Calculated properties

A film with its surfaces parallel to the (100) planes of Pd7In (roughly 8 angstroms thick) was studied in HISS, where its E_vac − E_F equals 5.01 eV. Within r2SCAN+rVV10, an isolated sheet of NbW2S4Te2 (#8) (layer number N = 1) is found to have an E_vac − E_F of 5.49 eV. Within hybrid DFT (HSE06), a film with its surfaces parallel to the (100) planes of VGeSb (slab thickness of about 7 Å, indexed in the ordered cell, V atoms nearest the surface replaced with Ta) is found to have an E_vac − E_F of 4.30 eV. A (100) slab of Ag3Cu (#129) (7.1 Å thin film) was studied in DFT (r2SCAN), where its E_vac − E_F equals 4.16 eV. Within v2-sregTM, a (010) slab of BaMg5Pt2 (#71) (12.2 Å thin film) is found to have an E_vac − E_F of 3.21 eV. Within DFT (r2SCAN), a (10-10) slab of Ca2MgAg3 (#164) (13.0 Å thin film) is found to have an E_vac − E_F of 3.27 eV. Within hybrid DFT (HSE06), the (10-10) surface of LaCoZn (P-62m) (18.2 Å film) is found to have an E_vac − E_F of 2.62 eV. Within DFT (LDA), a (110) slab of FePt4Ni4 (#139) (11.1 Å thin film) is found to have an E_vac − E_F of 5.67 eV. Within DFT (LDA), a (10-10) slab of Y3Ni2CuAl3 (#189) (18.1 Å thin film) is found to have an E_vac − E_F of 3.25 eV. Within DFT-PBEsol, a (010) slab of Pt5Pd4 (#71) (8.3 Å thin film) is found to have an E_vac − E_F of 5.30 eV. A (110) slab of SrPtIn4 (#63) (4.4 Å thin film) was studied in DFT-PBEsol, where its E_vac − E_F equals 3.76 eV. Within DFT (r2SCAN), a (100) slab of LaTi2Rh2 (#139) (8.5 Å thin film) is found to have an E_vac − E_F of 3.57 eV. A (001) slab of PtGeSb (#14) (8.8 Å thin film) was studied in hybrid DFT (HSE06), where its E_vac − E_F equals 4.73 eV. A film with its surfaces parallel to the (110) planes of Ti3Sn (approx. thickness 10 Å, Si instead of the outermost Sn) was studied in DFT (r2SCAN) (remark: doubtful), where its E_vac − E_F equals 4.48 eV. A (0001) slab of Pd2Sn3 (#194) (19.5 Å thin film) was studied in DFT (r2SCAN), where its E_vac − E_F equals 4.04 eV. The (11-20) surface of Co4ZnGa3 (R-3m) (8.0 Å film) was studied in DFT (r2SCAN) (remark: doubtful: the cells may be in different spin or electronic states, so their differences needn't come from the stated change), where its E_vac − E_F equals 4.87 eV. Within hybrid DFT (HSE06), a (101) slab of Fe4Rh5Zn (#123) (11.6 Å thin film) is found to have an E_vac − E_F of 3.79 eV. Within DFT (r2SCAN), a (110) slab of WIr2In (#123) (12.1 Å thin film) is found to have an E_vac − E_F of 4.65 eV. Within DFT (r2SCAN), a (100) slab of NbPd4 (#87) (12.5 Å thin film) is found to have an E_vac − E_F of 4.37 eV. The (100) surface of La6PtZn5 (Cmmm) (7.8 Å film) was studied in r2SCAN+rVV10, where its E_vac − E_F equals 3.18 eV. Within SG4, a (110) slab of AgCu6 (#71) (10.5 Å thin film) is found to have an E_vac − E_F of 4.63 eV. A (110) slab of Ru3RhAl4 (#123) (4.2 Å thin film) was studied in DFT (r2SCAN), where its E_vac − E_F equals 4.75 eV. Within r2SCAN+rVV10, a (110) slab of MgIr4 (#87) (17.2 Å thin film) is found to have an E_vac − E_F of 5.21 eV. A (100) slab of SrIrBN (#129) (9.4 Å thin film) was studied in rMS-RPBEl, where its E_vac − E_F equals 3.53 eV. A (110) slab of MgHf4Zn5 (#123) (9.1 Å thin film) was studied in optPBE-vdW, where its E_vac − E_F equals 4.26 eV. Within DFT (r2SCAN), a (101) slab of Ti2TaNi2Al5 (#127) (5.3 Å thin film) is found to have an E_vac − E_F of 4.30 eV. The (110) surface of HfTi3Si4 (Pmc21) (8.3 Å film) was studied in r2SCAN+rVV10, where its E_vac − E_F equals 3.81 eV. Within DFT-PBEsol, a film with its surfaces parallel to the (010) planes of Nb3WMo2 (~8 Å thick ({100} of the parent tetragonal lattice), outermost Mo replaced by Cu) is found to have an E_vac − E_F of 3.84 eV. Within BEEF-vdW, a (10-10) slab of Cu11Al (#189) (7.6 Å thin film) is found to have an E_vac − E_F of 4.61 eV. Within BLYP, the (101) surface of IrPtSn4 (P4/mmm) (14.8 Å film) is found to have an E_vac − E_F of 3.78 eV. Within v2-sregTM, a film with its surfaces parallel to the (001) planes of Ti4Nb2Mo (approximately 12 Å in thickness, {11-20}-oriented with respect to the parent hexagonal axes) is found to have an E_vac − E_F of 4.01 eV. The (100) surface of BaCaSb (P4/nmm) (12.3 Å film) was studied in vdW-DF2, where its E_vac − E_F equals 3.07 eV.